DFT results

Ga3B3P2Sb4 (space group Cm) by DFT-r2SCAN => formation energy 0.02 eV atom⁻¹
Hg3S2Se (space group P63mc) by Stillinger-Weber (force field) => lowest Γ-point phonon frequency excluding acoustic modes (imaginary reported as negative) 24.30 cm⁻¹
Ga3BAs4 (space group P3m1) by GFN1-xTB (tight binding) => volume per atom 21.2 A^3/atom
SnSi5 (space group Fmm2) by DFT-PBEsol => volume per atom 23.4 A^3/atom